Calculated properties

| compound | space group | system | method | remark | result |
|---|---|---|---|---|---|
| AgZnVS3O | P1 | - | DFT-PBEsol | - | shear sound speed (polycrystalline) 1.728 km s⁻¹; elastic-constant Debye temperature TD 208.0 K |
| L10 CoPt | - | -1.2% axial strain in the [110] direction | DFT-PBEsol | - | lowest zone-centre optic mode frequency (negative when imaginary) 155.6 cm^-1 |
| IrNi | R-3m | - | DFT-r2SCAN | - | bulk resistivity at room temperature 10 micro-ohm cm |
| Ba3SrSi2S8 | C2 | - | HISS | - | CBM effective mass 0.88 m_e |
| Ta9Sn2Pb | C2/m | -3.6% biaxial strain in (100), no Poisson relaxation | HSE03+SOC | - | N(E) within ~0.4 eV of EF 0.592 states/eV per atom; strain energy per atom 72.77 meV atom⁻¹; mean in-plane stress σ∥ (positive = tensile) -18.93 GPa |
| Hf2GaSb3 | P-4m2 | using the Hf2SnSb3 cell parameters | DFT-PBEsol | - | phonon-limited basal-plane resistivity at 300 K 39.79 micro-ohm cm; phonon-induced electrical resistivity in the c direction at 300 K 130.0 micro-ohm cm; electron-phonon mass enhancement parameter λ 0.612; electron mean free path λ (300 K) 4.420 nm |
| Cu2BrI | P42cm | - | DFT (LDA) | - | volume 24 A^3/atom |
| HfZrTi2As2 | I4mm | at 2.5 GPa | DFT-r2SCAN | without LO-TO splitting | top zone-centre optical mode 366 cm^-1 |
| GaY2ScN4 | Cm | - | DD-PBE0 | - | calculated band gap 1.6 eV |
| Ni3Sn-type Ni3In | - | -2.4% axial strain in the [1-100] direction | PET-OMat-S (machine-learned potential) | - | strain energy per atom 3.331 meV atom⁻¹; uniaxial normal stress (compression negative) -3.418 GPa |
| Zr6WPt | I4/mmm | -2.4% uniaxial strain along [110] | r²SCAN+SOC | - | calculated band gap 0.0 eV |
| K4H3F | I4/mmm | - | DFT-r2SCAN | - | volume 21 A^3/atom |